Calculated properties

substrate-free Hf₀.₅Zr₀.₅O₂ film 6 cation layers thick, cut parallel to the (001) plane of the monoclinic P21/c crystal, Hf and Zr in alternate planes, 2×1 cell, bare, doped with 1 N for O and 1 F for O per 53 Å² cell, dopants in the outermost cation layer at the face with the lower vacuum level before doping; r²SCAN+rVV10 (remark: not checked against measurements); closest N···F contact distance: 4.73 Å; mean change of the bond vectors well away from the dopants: 0.01 Å